First-principles data

HISS run on monoclinic HfO₂, Mo interstitial defect (Moᵢ), total spin moment of 1 μB in the +1 charge state and 0 μB in the 0 charge state (remark: the spin is unsure; the host also self-traps holes; such values missed their lab check) finished: vertical emission energy for radiative capture of a hole by the defect in charge state 0 = 4.35 eV, Franck-Condon photoionization energy for hole release from charge +1 = 6.06 eV
DD-r2SCAN run on α-quartz SiO₂, substitutional Pb impurity at the Si site (Pb_Si), total spin moment of 1 μB in the -1 charge state and 0 μB in the -2 charge state (remark: such values missed their lab check) finished: vertical optical emission energy, conduction band to defect, charge -1 before capture = 1.92 eV, vertical optical ionization energy, electron to the conduction band, initial charge state -2 = 6.01 eV, vertical emission energy for radiative capture of a hole by the defect in charge state -2 = 4.57 eV, Franck-Condon photoionization energy for hole release from charge -1 = 8.66 eV